Compound  Space group  System  Method  Remark  Result
MgTa2O6  P4_2/mnm  -  NEVPT2  -  Ni(II) ³T2 crystal-field band energy 0.953 eV; E(³T_1(F)) of Ni²⁺ 1.63 eV; ligand-field excitation energy to the ³T_1(P) state of nickel(II) 3.27 eV
In2MoO6  P321  neutral oxygen-site vacancy, O-rich chemical potentials  r2SCAN meta-GGA  -  formation energy E_f 3.8 eV
(10-3) Bi3SbSe6 surface  P2_1/m  -  r2SCAN+D4  -  surface energy σ 0.3 J/m^2
Pd3PtSe4  P4_2/m  -  RPBE  −0.42 eV and −0.01 eV on other faces  hydrogen adsorption energy calculated with the RPBE functional 0.17 eV